Computed values

In the lab, Sr2FeMoO6 (double perovskite, I4/m) shows a saturation moment per atom of 0.36 μB.
Task: estimate the r2SCAN+U result for monoclinic Sr2FeMoO6 (C2/m, #12).
Answer: net spin moment 0.40 Bohr magnetons per atom

Q: What does r²SCAN give for tetragonal YTiGe (I4/mmm, #139)?
A: The interband contribution to ε2 at 3 eV is 11 and the interband contribution to ε2 at 5 eV is 8.5.

Q: What does r2SCAN+rVV10 give for monoclinic La6SbP3S2 (C2/m, #12)?
A: The orbital-resolved DOS at EF for La 5d (eV⁻¹ per La atom) is 0.48, the orbital-resolved DOS at EF for La 4f (eV⁻¹ per La atom) is 0.071, the orbital-resolved DOS at EF for Sb 5s (eV⁻¹ per Sb atom) is 0.002, the orbital-resolved DOS at EF for Sb 5p (eV⁻¹ per Sb atom) is 0.12, the orbital-resolved DOS at EF for P 3p (eV⁻¹ per P atom) is 0.065 and the orbital-resolved DOS at EF for S 3p (eV⁻¹ per S atom) is 0.049.

Q: What does r²SCAN give for rhombohedral La4MgZn2Ga (R-3m, #166)?
A: The ħω_p (intraband, unscreened) is 2.92 eV, the minimum Drude plasma frequency over polarization directions is 2.74 eV, the lowest volume plasmon energy Ep is 11.35 eV, the localized surface plasmon resonance quality factor −ε1/ε2 at 633 nm is 0.16, the total solar absorptance of an opaque surface is 40 % and the T_vis of a 10 nm film is 21 %.

Task: estimate the r²SCAN result for orthorhombic Ba8InGa2 (Imm2, #44).
Answer: V/N 44.4 Å^3/atom

Q: What does r2SCAN+U give for tetragonal RaFe2CmO5 (P4/mmm, #123)?
A: The Fe–O nearest-neighbor distance is 2.02 Å, the Cm–O nearest-neighbor distance is 2.49 Å and the Ra–O nearest-neighbor distance is 2.82 Å.

Task: estimate the r²SCAN result for GaAsO4 (C2221).
Answer: pressure coefficient of the band gap dE_g/dP -0.1 meV/GPa, calculated band gap volume deformation potential 0.00 eV, calculated dE_g^dir/d ln V 0.00 eV and K 18.2 GPa

Q: What does r²SCAN give for monoclinic HgZnP2O7 (C2, #5)?
A: The number of electrons in occupied 2p states per O atom is 5.1 and the normalized first moment of the occupied O 2p projected density of states about the VBM is -3.50 eV.